Calculated properties

| formula | functional | remark | result |
|---|---|---|---|
| film of neodymium scandate (101) on gold(I) bromide (001) | r²SCAN+rVV10 | - | work of separation W_sep 0.471 J/m^2; shortest interfacial contact distance 2.72 Å; potential step due to the interface dipole -0.296 eV |
| F-43m LiZnP(110) on P4mm BaTiO3(100), fit 3 | r²SCAN+rVV10 with HSE06 band edges | - | valence band discontinuity ΔEv (positive if higher in LiZnP) 3.00 eV; conduction band discontinuity ΔEc (positive if higher in LiZnP) 1.57 eV |
| CaMgC2O6(21-34)/indium monosulfide (010) heterojunction | r²SCAN+rVV10 with HSE06 band edges | - | valence band discontinuity ΔEv (positive if higher in CaMgC2O6) -2.29 eV; conduction band discontinuity ΔEc (positive if higher in CaMgC2O6) 3.02 eV |
| silica–Ti3Pt interface | r2SCAN | a learned potential made the glass | Φm,eff 3.66 eV; vacuum WF of the gate electrode with the dielectric removed 3.51 eV; unrelaxed W_sep 2.46 J/m^2 |